Computed values

yttrium cobalt silicide YCo2Si2 (I4/mmm)
functional: PBE
calculated density: 5.95 g/cm3
E_hull (compound itself excluded from the hull): -84 meV atom⁻¹
cohesion energy: 5.50 eV per atom
DOS at the Fermi level: 0.56 per eV per atom

Na2CeF6 (P321)
functional: r2SCAN
shear modulus μ: 26.3 GPa
E: 69 GPa

cesium copper fluoride Cs2CuF6 (I4/mmm)
functional: r²SCAN+rVV10
formation enthalpy: -2.3 eV per atom

BaH(NH2) (P21/m)
functional: r2SCAN
calculated band gap Eg: 3.2 eV

TiMnRu4Sb2 (P4/mmm)
functional: r²SCAN+rVV10
volume per atom: 15 Å3/atom

hafnium iridium boride HfIr2B2 (Fddd)
functional: r2SCAN
volume per atom: 14 Å3/atom

CsSr2Nb3O10 (P4/mmm)
functional: r2SCAN
calculated density: 5.17 g/cm3
E_hull (compound itself excluded from the hull): -13 meV atom⁻¹
cohesion energy: 6.32 eV per atom

KCuGaF6 (P4mm), bands: r2scan
functional: constrained RPA (on r²SCAN's bands without spin)
partially screened Coulomb interaction U of the frontier d bands (cRPA): 5.5 eV
JH (cRPA, frontier d bands): 0.63 eV
cRPA U/W ratio of the frontier d bands: 2.52
energy cost of moving an electron between two ions divided by the hopping broadening of its orbitals: 3.27